DFT results

* ScIn3S6 in I41/amd: r2SCAN+rVV10 mass per unit volume 4.13 g/cc, energy relative to competing phases 26 meV/atom, cohesive energy 4.15 eV/atom
* Hf2SiC in P63/mmc, nonmagnetic calculation: r2SCAN mass per unit volume 10.67 g/cc, cohesive energy 7.10 eV/atom, density of states at the Fermi energy 0.34 per eV per atom
* half-Heusler SnInLi in F-43m: r2SCAN mass per unit volume 5.26 g/cc, energy relative to competing phases -43 meV/atom, cohesive energy 2.71 eV/atom
* yttrium sulfide Y5S7 in C2/m: r2SCAN mass per unit volume 4.04 g/cc, energy relative to competing phases 1 meV/atom, cohesive energy 5.84 eV/atom, density of states at the Fermi energy 0.12 per eV per atom [observed: density 4.1 g/cm³]
* Cd5Al2Te8 in I-4m2: r2SCAN+rVV10 mass per unit volume 5.44 g/cc, energy relative to competing phases 15 meV/atom, cohesive energy 2.80 eV/atom
* barium hexatitanate in P-1: r2SCAN mass per unit volume 4.56 g/cc, energy relative to competing phases 1 meV/atom, cohesive energy 6.72 eV/atom
* SrAu2SiSe4 in I222: r2SCAN+rVV10 mass per unit volume 6.60 g/cc, energy relative to competing phases 45 meV/atom, cohesive energy 3.91 eV/atom
* intermetallic Mg36TcIr17 in P4/mmm, nonmagnetic calculation: r2SCAN mass per unit volume 7.89 g/cc, cohesive energy 3.80 eV/atom, density of states at the Fermi energy 0.37 per eV per atom